{"compound": "CaYPd4In2", "space_group": "P-6m2, #187", "method": "r²SCAN+rVV10", "density of states within about 0.4 eV of the Fermi level [states/eV per atom]": 0.470}
{"compound": "Mg6Pt5Au", "space_group": "P2/m, #10", "system": "neutral nitrogen interstitial (N_i), 24-atom cell", "method": "HSE", "density of states within about 0.4 eV of the Fermi level [states/eV per atom]": 0.192}
{"compound": "LaY3As4", "space_group": "Cmmm, #65", "system": "neutral yttrium antisite on the lanthanum site (Y_La), 32-atom cell, from the pure elements", "method": "GGA-PBEsol", "formation energy [eV]": -0.16}
{"compound": "Sr4PbO5", "space_group": "I4, #79", "system": "tin-on-lead substitution (Sn_Pb), 1 in 4", "method": "r²SCAN", "lattice constant a [Å]": 8.123, "lattice constant c [Å]": 5.232, "mean distance from the doped site to its nearest neighbour [Å]": 2.028, "change in volume per atom [%]": -0.390}